Simulation summary

formula, space group, theory, result
HfMn3, #156, DFT-r2SCAN, DOS at E_F with SOC 0.58 per eV per atom; cohesive energy including spin-orbit coupling 4.04 eV/atom
Au4Ba2BiIn3, #115, DFT-r2SCAN, formation energy -0.62 eV/atom